Calculated properties

## reactant complex of the gas-phase reaction CoCp2 + Si(OCH3)(OSiH3)3 → Co(CH3O)Cp + Si(OSiH3)3(cyclo[CHCHCHCHCH]), doublet; second reactant: a molecular model of a methoxy group; surface modeled: silica
ωB97X-D3(BJ) results
Co-C distance (bond that the reaction breaks): 2.08 Å
Co-C Mayer bond order (bond that the reaction breaks): 2.20
Si-O distance (bond that the reaction breaks): 1.63 Å
Si-O Mayer bond order (bond that the reaction breaks): 1.23
Co-O distance (bond that the reaction forms): 4.31 Å
Co-O Mayer bond order (bond that the reaction forms): 0.00

## product complex of the gas-phase reaction CoCp2 + Si(NH2)4 → Co(NH2)Cp + Si(NH2)3(cyclo[CHCHCHCHCH]), doublet; second reactant: a molecular model of an amino group; surface modeled: silicon nitride
ωB97X-D3(BJ) results
Co-C distance (bond that the reaction breaks): 4.41 Å
Co-C Mayer bond order (bond that the reaction breaks): 0.00
Si-N distance (bond that the reaction breaks): 1.97 Å
Si-N Mayer bond order (bond that the reaction breaks): 0.76
Co-N distance (bond that the reaction forms): 1.93 Å
Co-N Mayer bond order (bond that the reaction forms): 0.65